With r²SCAN+rVV10, we obtain for Hf0.5Zr0.5O2 in the monoclinic P21/c phase, Sc substituting on 3.12% of cation sites and H on 1.56% of anion sites (cell and ions relaxed to zero stress, single Zr16Hf15ScO63H SQS cell) an ECN(Sc) of 6.8, a d_mean(Sc), bond length of 2.148 Å, an ECN(Hf) of 6.7, a d_mean(Hf), bond length of 2.126 Å, an ECN(Zr) of 6.7 and a d_mean(Zr), bond length of 2.139 Å.